Simulation summary

When a neutral Hf vacancy in Hf2Fe2Zn in P4/mbm (30-atom cell) is calculated with N12, the density of states within about 0.4 eV of the Fermi level is 1.080 states/eV per atom, the spin polarisation near the Fermi level is -17.12 % and the largest spin moment on one atom is 2.661 μB.

When a neutral aluminum vacancy defect (Vac_Al) (next to 4 Al, 9 Co and 1 Cu) in Al₂Co₃Cu in P4mm (24-atom supercell) is calculated with HISS, the density of states within about 0.4 eV of the Fermi level is 0.233 states/eV per atom, the spin polarisation near the Fermi level is -4.56 %, the net spin moment of the cell is 19.79 μB and the largest spin moment on one atom is 1.836 μB.

We ran DFT (LDA) on indium replacing aluminum (In_Al) (13-fold site) in Al₄Zr₅ in P6₃/mcm (1 in every 16 substituted) and found that its density of states within about 0.4 eV of the Fermi level is 0.913 states/eV per atom.

When tantalum replacing titanium (Ta_Ti) in Ge₆MoTi₂ in C222 (1 in every 8 substituted) is calculated with vdW-DF3-opt2, the density of states within about 0.4 eV of the Fermi level is 0.375 states/eV per atom.

When Ca₂Ir₄NiP₃ in P4̄m2 is calculated with DFT (r2SCAN), the density of states within about 0.4 eV of the Fermi level is 0.516 states/eV per atom.

We ran optB88-vdW on CuGa₃Ir₄La₂ in P4̄m2 and found that its density of states within about 0.4 eV of the Fermi level is 0.459 states/eV per atom.

When Gd substituting for Ti (12-fold site) in Ti5Se4 in I4/m (1 in 15) is calculated with DFT (r2SCAN), the density of states within about 0.4 eV of the Fermi level is 0.702 states/eV per atom, the spin polarisation near the Fermi level is -8.46 %, the net spin moment of the cell is 9.902 μB and the largest spin moment on one atom is 7.000 μB.

When Ga substituting for Si in Hf5Si3 in P63/mcm (1 in 12) is calculated with MS1, the density of states within about 0.4 eV of the Fermi level is 0.454 states/eV per atom.

We ran r2SCAN+rVV10 on a neutral S vacancy (site 5 of 7) in TiMo3S7Te in P3m1 (36-atom cell) and found that its density of states within about 0.4 eV of the Fermi level is 0.248 states/eV per atom, its spin polarisation near the Fermi level is 25.67 %, its net spin moment of the cell is 1.912 μB and its largest spin moment on one atom is 0.466 μB.

We ran DFT (r2SCAN) on ordered Hf₀.₅Ti₀.₅In₀.₅Al₀.₅ in P4mm and found that its density of states within about 0.4 eV of the Fermi level is 0.697 states/eV per atom.

We ran r2SCAN+rVV10 on Sr2MnFeO6 in P4/mmm and found that its density of states within about 0.4 eV of the Fermi level is 0.114 states/eV per atom, its spin polarisation near the Fermi level is 42.06 % and its largest spin moment on one atom is 3.251 μB.

When zinc replacing titanium (Zn_Ti) in L12 Pt₃Ti in Pm3̄m (1 in every 8 substituted) is calculated with r2SCAN+SOC (remark: doubtful), the density of states within about 0.4 eV of the Fermi level is 0.400 states/eV per atom.

We ran DFT (PBEsol) on tellurium replacing selenium (Te_Se) (2-fold site) in a sheet of S₂Se₂SnW (Te doping level: 12.5%) (remark: doubtful) and found that its density of states within about 0.4 eV of the Fermi level is 0.353 states/eV per atom.

We ran r2SCAN+D4 on arsenic replacing aluminum (As_Al) (next to 1 N) in Al₈C₃N₄ in R3̄m (1 in every 24 substituted) and found that its density of states within about 0.4 eV of the Fermi level is 0.123 states/eV per atom.

When bismuth replacing antimony (Bi_Sb) in Au₂SbSr₂ in Immm (Bi doping level: 16.7%) is calculated with HISS, the density of states within about 0.4 eV of the Fermi level is 0.409 states/eV per atom.

When Al₃Ru₄W in I4/mmm is calculated with hybrid DFT (HSE06), the density of states within about 0.4 eV of the Fermi level is 0.218 states/eV per atom.